Simulation summary

ωB97M-V//ωB97X-D3(BJ) run on gas-phase protolysis Ni(CH2CHCH2)Cp + N2H4 → Ni(CH2CHCH2)(NH2NH) + CpH (remark: this method missed its lab check on transition metals' reaction enthalpies) finished: enthalpy of reaction at 298 K = 81.4 kJ/mol, Δ_rG(100 °C, 1 bar) = 78.7 kJ/mol, Δ_rG(200 °C, 1 bar) = 77.5 kJ/mol, Δ_rG(300 °C, 1 bar) = 76.3 kJ/mol, Δ_rG(400 °C, 1 bar) = 75.0 kJ/mol
PW6B95-D3(BJ)//ωB97X-D3(BJ) run on gas-phase ligand exchange via proton transfer MoCl4 + HN(CH3)2 → Mo(N(CH3)2)Cl3 + HCl (remark: the same calculation in ωB97M-V missed its lab check on transition metals' reaction enthalpies) finished: enthalpy of reaction at 298 K = 14.5 kJ/mol
PBE0-D3(BJ) run on gas-phase reaction AsH2(NHtBu) → AsH + tBuNH2 (remark: not checked against measurements) finished: reaction enthalpy at 298 K = 120.0 kJ/mol, reaction entropy at 298 K and 1 bar = 151 J/(mol K)
rev-vdW-DF2//PBE0-D3(BJ) run on gas-phase reaction SiI3N(C(CH3)(NCH(CH3)2))(CH(CH3)2) → SiI3N(C(CH3)(NCH(CH3)2))(CHCH3) + CH3 (remark: not checked against measurements) finished: reaction enthalpy at 298 K = 301.8 kJ/mol
ωB97M-V//PBE0-D3(BJ) run on gas-phase reaction Mo(CH2CHCH2)Cp(CO)2 → Mo(CH2CHCH2)(CO)2 + Cp (remark: not checked against measurements; a ground state's spin is unsure) finished: reaction enthalpy at 298 K = 478.8 kJ/mol
r²SCAN-D4//PBE0-D3(BJ) run on gas-phase reaction MoH2(EtCp)2 → MoH2(EtCp) + EtCp (remark: not checked against measurements; a ground state's spin is unsure) finished: reaction enthalpy at 298 K = 461.5 kJ/mol
RPBE//PBE0-D3(BJ) run on the gas-phase reaction WOI → WI + O (remark: not checked against measurements) finished: reaction enthalpy at 298 K = 728.7 kJ/mol
r²SCAN-D4//ωB97X-D3(BJ) run on homogeneous gas reaction HfI4 + SiCl2 → Hf(SiCl2I)I3 (bond insertion) (remark: the same calculation in ωB97M-V missed its lab check on transition metals' reaction enthalpies; the bond is only partly broken in the product) finished: enthalpy of reaction at 298 K = -65.7 kJ/mol
ωB97M(2)//PBE0-D3(BJ) run on gas-phase reaction Pd(hfac)2 + H2O → Pd(OH)(hfac) + Hhfac, hfac: hexafluoroacetylacetonato (remark: not checked against measurements) finished: reaction enthalpy at 298 K = 195.3 kJ/mol
CCSD(T)//ωB97X-D3(BJ) run on formation of RhH(CH3O)Cl(CO)2 from RhCl(CO)2 and CH3OH by gas-phase oxidative addition (remark: the same calculation in ωB97M-V missed its lab check on transition metals' reaction enthalpies) finished: enthalpy of reaction at 298 K = 30.3 kJ/mol
ωB97M-V//PBE0-D3(BJ) run on the gas-phase reaction Rh(EtCp)(chd) → Rh(EtCp) + chd, chd: 1,3-cyclohexadiene (remark: not checked against measurements; unsure, as CCSD(T) disagrees) finished: reaction enthalpy at 298 K = 311.8 kJ/mol
PBE0-D3(BJ) run on gas-phase reaction Cu(hfac)2 + H2 → CuH(hfac) + Hhfac, hfac: hexafluoroacetylacetonato (remark: not checked against measurements) finished: reaction enthalpy at 298 K = 145.6 kJ/mol, reaction entropy at 298 K and 1 bar = 93 J/(mol K)
ωB97M-V//PBE0-D3(BJ) run on the gas-phase reaction Ge(tBu)4 → GeH(tBu)3 + Me2C=CH2 (remark: not checked against measurements) finished: reaction enthalpy at 298 K = 59.2 kJ/mol, reaction Gibbs free energy at 298 K and 1 bar = -7 kJ/mol, reaction Gibbs free energy at 500 K and 1 bar = -50 kJ/mol, reaction Gibbs free energy at 700 K and 1 bar = -91 kJ/mol
PBE0-D3(BJ)//ωB97X-D3(BJ) run on homogeneous gas reaction RhCl(CO)2 + SiH2 → Rh(SiH2Cl)(CO)2 (bond insertion) (remark: the same calculation in ωB97M-V missed its lab check on transition metals' reaction enthalpies; the bond is only partly broken in the product) finished: enthalpy of reaction at 298 K = -315.3 kJ/mol
ωB97M(2)//PBE0-D3(BJ) run on gas-phase reaction NbEt5 → NbHEt4 + C2H4 (remark: not checked against measurements) finished: reaction enthalpy at 298 K = 103.5 kJ/mol
r²SCAN-D4//PBE0-D3(BJ) run on gas-phase reaction Sc(NEtMe)3 + NH3 → Sc(NH2)(NEtMe)2 + HNEtMe (remark: not checked against measurements) finished: reaction enthalpy at 298 K = 0.7 kJ/mol
ωB97M-V//PBE0-D3(BJ) run on the gas-phase reaction SiMe(OMe)3 + NH3 → SiMe(NH2)(OMe)2 + MeOH (remark: not checked against measurements) finished: reaction enthalpy at 298 K = 48.1 kJ/mol, reaction Gibbs free energy at 298 K and 1 bar = 42 kJ/mol, reaction Gibbs free energy at 500 K and 1 bar = 36 kJ/mol, reaction Gibbs free energy at 700 K and 1 bar = 29 kJ/mol
ωB97M(2)//PBE0-D3(BJ) run on gas-phase reaction MoBr5 + NH3 → MoBr4(NH2) + HBr (remark: not checked against measurements) finished: reaction enthalpy at 298 K = 5.9 kJ/mol
ωB97M-V//PBE0-D3(BJ) run on gas-phase reaction InMe2(dmp) + H2O → InMe(OH)(dmp) + CH4, dmp: 3-dimethylaminopropyl (remark: not checked against measurements) finished: reaction enthalpy at 298 K = -72.2 kJ/mol, reaction Gibbs free energy at 298 K and 1 bar = -69 kJ/mol, reaction Gibbs free energy at 500 K and 1 bar = -66 kJ/mol, reaction Gibbs free energy at 700 K and 1 bar = -63 kJ/mol
r²SCAN-D4//PBE0-D3(BJ) run on gas-phase reaction ZnMe(NHEt) → ZnHMe + HN=CHMe (remark: not checked against measurements) finished: reaction enthalpy at 298 K = 106.1 kJ/mol
PBE0-D3(BJ)//ωB97X-D3(BJ) run on gas-phase silylation Ti(N(CH3)2)2Cl2 + SiH4 → Ti(N(CH3)2)2(SiH3)Cl + HCl (remark: not checked against measurements) finished: enthalpy of reaction at 298 K = 169.6 kJ/mol
PW6B95-D3(BJ)//ωB97X-D3(BJ) run on the gas-phase reaction Hf(CH3)2Cp2 + cyclo[OSiH2OSiH2OSiH2] → Hf(OSiH2OSiH2OSiH2CH3)(CH3)Cp2, second reactant: a molecular model of a siloxane ring of three Si; surface modeled: silica (remark: not checked against measurements) finished: enthalpy of reaction at 298 K = -114.3 kJ/mol
PBE0-D3(BJ) run on the gas-phase reaction Ir(Me-amd)3 + H2O → Ir(OH)(Me-amd)2 + HMe-amd, Me-amd: N,N'-dimethylacetamidinato (remark: not checked against measurements) finished: reaction enthalpy at 298 K = 116.8 kJ/mol, reaction entropy at 298 K and 1 bar = 8 J/(mol K)
PBE0-D3(BJ) run on gas-phase reaction Mo(acac)3 + H2 → MoH(acac)2 + Hacac, acac: acetylacetonato (remark: not checked against measurements) finished: reaction enthalpy at 298 K = 172.9 kJ/mol, reaction entropy at 298 K and 1 bar = 97 J/(mol K)